Computed values

LAK predicts that monoclinic Mg2GaAl2InO8 in Cm (remark: doubtful: it includes the strain energy of another functional's geometry) has an energy of mixing from Mg2GaAl3O8 and Mg2GaIn3O8 in the R3m structure of 49.11 meV/atom.